Calculations on TiTaSiGe (Pmmm) (-3% biaxial strain in the (001) plane) with PET-OMat-S (machine-learned potential) yield an elastic strain energy of 13.24 meV atom⁻¹ and a mean in-plane normal stress in the tension-positive convention of -4.723 GPa.
With HSE06@PBE, we obtain for cesium lead fluoride (CsPbF3) (Amm2) a calculated smallest direct gap of 4.194 eV.
With PBEsol, we obtain for Pt3Al4 (C2/m) a D_calc of 9.660 g cm⁻³, an average nearest-neighbor distance of 2.470 Å, a unit cell dimension a of 11.30 Å, a lattice parameter b of 3.958 Å, a lattice parameter c of 5.641 Å and an angle between the a and c axes of the conventional cell of 109.1 deg.
Calculations on Y2TaNbO8 (P2) with MACE-MPA-0 (machine-learned potential) yield a ΔH_f of -3.35 eV atom⁻¹.